DFT results

Within r2SCAN on r2SCAN+rVV10 geometries, the reaction Si-C + HF → Si-F + H-C of one molecule with one Si-C bond in organosilicate glass (SiCOH) with CH2 as a quarter of its bridges (modelled as Si32C16O48H32) (at one 1.85 Å bond picked for a low transition state, with the attacked Si bonded to 2 O and 2 C, and the leaving C to 2 H and 2 Si at angles of 107°, 108° and 120° to the bond) (remark: barely checked against measurements; the glass is a bond-switching model; probably about 0.2 eV too low, to judge by coupled cluster on molecules) is found to have an energy of the activated complex relative to the free gas and the bare glass of 1.19 eV and a barrier height from the molecule's lowest-energy configuration adjacent to the bond of 1.60 eV. Rhodium incorporated on the hafnium sublattice in baddeleyite-type HfO₂ (N↑ − N↓ equivalent to 1 μB at q = -4 and 0 μB at q = -5) was studied in HISS + one-dimensional multiphonon theory with HSE06 coupling (remark: one charge is never the lowest (negative U); the repulsion is overstated; such values missed their lab check badly, and real capture can be far faster), where its direct multiphonon-emission cross section for conduction-band electron capture at 300 K, q = -4 equals 4e-24 cm². B on Si's site next to interstitial Cr in diamond cubic Si (space group Fd-3m) (in its lowest form at each charge) was studied in DD-r2SCAN, where its lowest principal value of the elastic dipole tensor for q = +1, E_F = E_VBM (positive = expansive) equals -8.1 eV, its intermediate principal value of the force dipole tensor (elastic dipole, positive for dilation of the crystal) in the +1 charge state, E_F at the valence band top equals -4.7 eV and its largest principal elastic dipole component, q = +1, Fermi level referenced to and set at the VBM (positive sign for lattice dilation) equals -3.0 eV. Within ωB97M-V/SMD//B3LYP-D4 with no outer waters, the aqueous conversion of [Ni(HO2)(H2O)5]⁺ (octahedral, triplet, ligand bound by 1 O, protonated at O) to [Ni(HO2)(H2O)4]⁺ (square pyramidal, triplet, ligand bound by 1 O, protonated at O) (balanced by liquid water; ligand, in any protonation state: peroxide) (remark: not checked against measurements) is found to have a Gibbs energy change under standard-state conditions at 25 °C of 19.5 kJ/mol. Within ωB97M-V//ωB97X-D3(BJ), the gas-phase dissociative electron attachment e⁻ + ZnCl2(AsH3) → ZnCl2⁻ + AsH3 (remark: not checked against measurements) is found to have a thermodynamic threshold energy at 0 K of -0.82 eV. Within r2SCAN+rVV10, a freestanding (110)-oriented rutile TiO₂ (P42/mnm) film 8 cation layers thick (unpassivated) (remark: not checked against measurements) is found to have an effective coordination number (ECN) in cation layer 1 from the surface, top and bottom averaged of 5.0, an effective coordination number (ECN) in cation layer 2 from the surface, top and bottom averaged of 5.6, an effective coordination number (ECN) in cation layer 3 from the surface, top and bottom averaged of 5.8 and an effective coordination number (ECN) in cation layer 4 from the surface, top and bottom averaged of 5.8. Within r2SCAN with a full core hole, an O atom (of a hydroxyl; neighbours In at 2.24 Å (which has 5 O), In at 2.33 Å (6 O), In at 2.37 Å (6 O), Zn at 2.49 Å (5 O); H at 0.972 Å; 0.97 Å from the defect) at interstitial H (charge +1; as a hydroxyl; nearest metals Zn at 2.5 Å, In at 2.7 Å, Zn at 2.7 Å, In at 2.8 Å and Zn at 2.8 Å) in amorphous phase of In-Ga-Zn-O with 3:1:1 cation stoichiometry (1 eV broadening, energies calibrated against the measured ZnO peak) (remark: not checked against measurements; a learned potential made the glass) is found to have a σ_peak (O K-edge absorption, 1st of 2 peaks) of 1.34 Mb and an O K-edge absorption cross section at the 2nd of 2 peaks of 0.95 Mb. Within r2SCAN+rVV10, the band of the antisymmetric C-H stretch of CH3 bonded to Si (16 modes per cell) on α-cristobalite SiO2(101) with 4.9 Si-CH3 per nm² (1.6 nm² cell) (remark: such values missed their lab check in r2SCAN+rVV10) is found to have an intensity-weighted average harmonic wavenumber of 3115 cm⁻¹, an anharmonic frequency (Morse estimate) of 2989 cm⁻¹ and a harmonic frequency of the deuterated isotopologue (D replacing H) of 2303 cm⁻¹.